First-principles data

Compound	Case	Functional	Remark	Transition level above valence band of 3C-SiC (+1/0) [eV]
a Si dangling bond (backed by two C and one O) near the interface of SiO2 on 3C-SiC(001)	0.7 Å into the 3C-SiC from interface 1	HSE	one site in one model; this method failed its lab check	1.45